Computed values

| crystal | system | theory | remark | result |
|---|---|---|---|---|
| O vacancy with 2 N in place of 2 O beside it near the interface of Al2O3 on Al0.25Ga0.75N(0001) | 0.8 Å into amorphous Al2O3 from interface 1 (Ga face, (0001), of Al0.25Ga0.75N) | HSE06 | one site in one model; a metastable level; this method missed its lab check | (0/-1) charge transition level above the VBM of Al0.25Ga0.75N 3.57 eV; (-1/-2) charge transition level above the VBM of Al0.25Ga0.75N 3.49 eV |
| near-interface Ga vacancy, SiO2 on the polar faces of Al0.25Ga0.75N | 5.8 Å into the Al0.25Ga0.75N from interface 1, the metal face, (0001), of Al0.25Ga0.75N against SiO2, site bonded to 4 N | TASK | one site in one model; a metastable level in HSE06; the defect moves or rebonds away from this site; an unsure charge correction; a broken-symmetry spin state; the same calculation in HSE06 missed its lab check | (+3/0) charge transition level above the VBM of Al0.25Ga0.75N 0.52 eV |
| O_N near the Si3N4/Al0.25Ga0.75N heterointerface on the polar faces | interface 1: metal-face Al0.25Ga0.75N(0001)/Si3N4, 4.1 Å into Al0.25Ga0.75N | HISS | one site in one model; a metastable level in HSE06; the same calculation in HSE06 missed its lab check | (+1/0) charge transition level above the VBM of Al0.25Ga0.75N 4.42 eV; (0/-1) charge transition level above the VBM of Al0.25Ga0.75N 4.33 eV |